Computed values

ordered W0.5Mo0.5B(001) surface in I41md / DFT-r2SCAN / γ_surf: 2.82 J/m2
NaCl-type strontium monoxide / DFT-r2SCAN / calculated density: 5.01 g cm⁻³ / formation energy with respect to competing phases: -345 meV atom⁻¹ / crystal binding energy relative to isolated atoms: 5.29 eV atom⁻¹ [observed: density = 4.99 g/cm³ (rock salt, 300 K, X-ray density), cohesive energy = 5.2008 eV per atom (cubic, 0 K)]
Ni5Be4Si2 in Immm / DFT (LDA) / shear elastic modulus: 100 GPa / E-modulus: 256 GPa
ordered Mg0.5Zn1.5NbIr(001) surface in I-42d / DFT-r2SCAN / γ_surf: 1.79 J/m2
GaAlS2 in C2/c / r2SCAN+rVV10 / bulk elastic modulus: 23 GPa
LiGa2PN4 in I-4 / DFT-r2SCAN / cell volume per atom: 10.1 Å^3/atom
ZrSi in I41/amd / DFT-r2SCAN / theoretical bandgap: 0.00 eV [observed: ZrSi (B27, Pnma): band gap = 0 eV (metallic, no gap)]
YAgSe2 in Pnma / DFT-r2SCAN / shear elastic modulus: 23 GPa / E-modulus: 60 GPa
BaLaY4O8 in P21/m / DFT-r2SCAN / calculated density: 5.97 g cm⁻³ / formation energy with respect to competing phases: 64 meV atom⁻¹ / crystal binding energy relative to isolated atoms: 6.79 eV atom⁻¹ / Fermi-level density of states: 0.12 per eV per atom
Zn24Se6S17 in Pm / DFT-r2SCAN / calculated density: 4.50 g cm⁻³ / formation energy with respect to competing phases: 40 meV atom⁻¹ / crystal binding energy relative to isolated atoms: 3.03 eV atom⁻¹
AcRhGe3 in Pm-3n / DFT-r2SCAN / cell volume per atom: 20.4 Å^3/atom
orthorhombic silver gallium disulfide / r2SCAN+rVV10 / bulk elastic modulus: 71 GPa [observed: AgGaS2 (I-42d): bulk modulus = 66.8 GPa]